DFT results

Task: estimate the r²SCAN result for calcium yttrium iridium germanide (CaYIrGe2) in C2/m.
Answer: unscreened Drude plasma frequency ħω_p 3.07 eV, minimum principal-axis bare plasma energy ħω_p,min 1.37 eV, position of the lowest plasmon resonance 15.46 eV, total solar absorptance of an opaque surface 53 %, light transmittance τ_v of a 10 nm layer 31 % and hyperbolic spectral bandwidth Δ(ħω) 0.00 eV